Ba3VO3(BO3) (P-1) / r2SCAN+U / heat of formation: -2.93 eV/atom
Sr2SnTe3 (Imm2) / r2SCAN+rVV10 / heat of formation: -1.43 eV/atom
Cu7PbSn (P4/nmm) / DFT (r2SCAN) / heat of formation: 0.05 eV/atom
TlMnO2 (P-1) / DFT-PBEsol / heat of formation: -1.25 eV/atom